Computed values

With ωB97X-D3(BJ), we obtain for the gas-phase protolysis IrF6 + PH3 → Ir(PH2)F5 + HF (remark: spin-contaminated; a ground state's spin is unsure; a species has a lower, rearranged form) a new Ir–P bond length in the first product of 2.29 angstrom, a Mayer bond order (MBO) of the newly formed Ir–P bond in the first product of 0.93 and a Hirshfeld charge q(Ir) in the first product of 0.60 e.